Computed values

When the (10-10) surface of Ni2Zn2Ge (P-3m1) (13.6 Å film) is calculated with r2SCAN, the WF is 4.42 eV. We ran r2SCAN+SOC on the (001) surface of Ta2Mo3 (P4/mmm) (8.0 Å film) and found that its WF is 3.77 eV. We ran SG4 on a (110)-oriented FeB-type ZrSi surface (5.0-Å-thick slab) and found that its WF is 4.06 eV. When a (11-20)-oriented rhombohedral NbTiHf2N4 surface (No. 160) (7.8-Å-thick slab) is calculated with r2SCAN, the WF is 3.42 eV. We ran r2SCAN on a (001) thin film of Al2Cu3Au2 (approximately 13 Å thick, indexed in the ordered unit cell, with Ga on the outermost Al sites) and found that its WF is 4.45 eV. When a (10-11) thin film of AlB2 (thickness ≈ 10 Å) is calculated with PBEsol, the WF is 4.36 eV. When the (110) surface of Zr3Pd2In (P4/mmm) (6.6 Å film) is calculated with r2SCAN+rVV10, the WF is 3.85 eV. We ran HSE06 on a (100)-oriented tetragonal Zn2Ni4La surface (No. 139) (9.3-Å-thick slab) and found that its WF is 3.85 eV. When a (100)-oriented monoclinic Co3Ru2 surface (No. 12) (3.6-Å-thick slab) is calculated with HSE06, the WF is 4.34 eV. When the (100) surface of Ti3Se (I-4) (10.1 Å film) is calculated with PBEsol, the WF is 3.40 eV. We ran r2SCAN on the (110) surface of Fe3CoPt4 (P4/mmm) (3.8 Å film) and found that its WF is 4.96 eV. When a (11-20)-oriented rhombohedral CoLa2Si surface (No. 160) (10.1-Å-thick slab) is calculated with LDA, the WF is 3.18 eV. We ran HSE06 on a (0001)-oriented hexagonal Ga3Cu3Rh surface (No. 176) (8.2-Å-thick slab) and found that its WF is 4.64 eV. We ran r2SCAN+D3(BJ) on a free-standing 2D crystal of monoclinic Ti2Hf2Se5Te3 (No. 6) (number of layers: 2) and found that its WF is 5.11 eV. When a free-standing 2D crystal of triclinic AgNb2F12 (No. 2) (number of layers: 2) is calculated with HSE06+D3(BJ), the WF is 9.03 eV. We ran r2SCAN on a (110)-oriented tetragonal CoRh surface (No. 123) (9.2-Å-thick slab) and found that its WF is 4.74 eV. We ran HSE06 on a (100)-oriented tetragonal In4SbTe3 surface (No. 139) (12.3-Å-thick slab) and found that its WF is 4.50 eV. We ran HSE06 on a (100)-oriented orthorhombic CuIrMg3 surface (No. 63) (4.4-Å-thick slab) and found that its WF is 3.41 eV. When a (0001)-oriented rhombohedral AlCo2Fe2 surface (No. 166) (12.4-Å-thick slab) is calculated with PBEsol, the WF is 4.16 eV. We ran r2SCAN on a (10-10)-oriented hexagonal AlTaTi surface (No. 194) (11.8-Å-thick slab) and found that its WF is 3.93 eV. We ran optPBE-vdW on a (110) thin film of Ru2WSi (approximately 8 Å thick, indexed in the ordered unit cell, with Fe on the outermost Ru sites) and found that its WF is 4.74 eV. We ran PBEsol on the (010) surface of IrRh (Pmmn) (11.4 Å film) and found that its WF is 5.47 eV. We ran r2SCAN on a (100) thin film of Ga3ZnLa (thickness ~9 Å, Al replacing the outermost Ga atoms) and found that its WF is 4.12 eV. When a (110) thin film of AlRhRuNb (thickness ~8 Å, Ga replacing the outermost Al atoms) is calculated with PBEsol, the WF is 4.44 eV. When a (110)-oriented B2 CoZr surface (No. 221) (11.1-Å-thick slab) is calculated with r2SCAN (remark: not the ground state), the WF is 3.92 eV. We ran vdW-DF2 on a (101)-oriented tetragonal Cr2MoW3 surface (No. 123) (11.6-Å-thick slab) and found that its WF is 4.52 eV. When a (10-10)-oriented rhombohedral Bi2AuSb surface (No. 166) (5.0-Å-thick slab) is calculated with LDA, the WF is 4.06 eV. When a (11-20)-oriented rhombohedral In2Pd4LaMg surface (No. 166) (9.1-Å-thick slab) is calculated with HSE06, the WF is 3.96 eV. We ran vdW-DF2 on a (001)-oriented tetragonal CrBr2 surface (No. 136) (9.4-Å-thick slab) and found that its WF is 5.25 eV. We ran LDA on a (110)-oriented cubic PdRuAs surface (No. 216) (12.1-Å-thick slab) and found that its WF is 5.02 eV. We ran HSE12+SOC on the (100) surface of BaZn2AlSn (I4mm) (9.2 Å film) and found that its WF is 3.55 eV. We ran HSE06 on a (10-10)-oriented hexagonal GaNiPtSc surface (No. 186) (3.6-Å-thick slab) and found that its WF is 3.73 eV.